When LiBaAgGeS4 [I-4] is calculated with DFT-r2SCAN, the vibrational free energy at 50 K is 36 meV atom⁻¹, the vibrational free energy at 100 K is 31 meV atom⁻¹, the vibrational free energy at 200 K is 12 meV atom⁻¹, the vibrational free energy at 298 K is -18 meV atom⁻¹, the vibrational free energy at 600 K is -150 meV atom⁻¹ and the vibrational free energy at 1000 K is -385 meV atom⁻¹. We ran DFT-r2SCAN on CuAl₅Se₈ [P4̄2m, tetragonal] and found that its vibrational free energy at 50 K is 37 meV atom⁻¹, its vibrational free energy at 100 K is 33 meV atom⁻¹, its vibrational free energy at 200 K is 15 meV atom⁻¹, its vibrational free energy at 298 K is -13 meV atom⁻¹, its vibrational free energy at 600 K is -140 meV atom⁻¹ and its vibrational free energy at 1000 K is -368 meV atom⁻¹. We ran r2SCAN+rVV10 on MnAsSe₄ [C2/m, monoclinic] and found that its vibrational free energy at 50 K is 28 meV atom⁻¹, its vibrational free energy at 100 K is 24 meV atom⁻¹, its vibrational free energy at 200 K is 4 meV atom⁻¹, its vibrational free energy at 298 K is -28 meV atom⁻¹, its vibrational free energy at 600 K is -168 meV atom⁻¹ and its vibrational free energy at 1000 K is -413 meV atom⁻¹. We ran r2SCAN+rVV10 on Ba₂SrAl₂As₄ [C2/m, monoclinic] and found that its vibrational free energy at 50 K is 28 meV atom⁻¹, its vibrational free energy at 100 K is 23 meV atom⁻¹, its vibrational free energy at 200 K is 1 meV atom⁻¹, its vibrational free energy at 298 K is -33 meV atom⁻¹, its vibrational free energy at 600 K is -177 meV atom⁻¹ and its vibrational free energy at 1000 K is -429 meV atom⁻¹.